Q: What does LAK on r2SCAN geometries give for an O atom (bonded to 2 In and 2 Ga; 2.77 Å from the defect) at interstitial H (charge -1; as H on metal; nearest metals Ga at 1.5 Å, Ga at 1.9 Å, Ga at 2.8 Å, In at 3.0 Å and Ga at 3.1 Å) in amorphous oxide of In and Ga in the atomic ratio 1:2 (remark: such values missed their lab check; a learned potential made the glass; usually not the lowest form at this charge)?
A: The oxygen-17 quadrupolar coupling C_Q is 2.79 MHz.